H_i point defect near the interface of a-HfO2 on a-In3GaZn2O8 (site in a-HfO2 at 2.9 Å from interface no. 2, bound to 1 O in the +1 state and to 2 Hf plus 1 Zn in the -1 state) was studied in r²SCAN (remark: one site in one model; shallow levels aren't counted), where its only stable charge state within the gap of amorphous In3GaZn2O8 equals 1 e.
H_i point defect near the interface of a-Al2O3 on a-In3GaZn2O8 (z = 0.2 Å into a-Al2O3 (z = 0 at interface 2), nearest bonded atoms 1 O at q = +1 and 1 Ga at q = -1) was studied in TASK (remark: one site in one model; shallow levels aren't counted; its depth differs with its charge), where its only stable charge state within the gap of amorphous In3GaZn2O8 equals 1 e.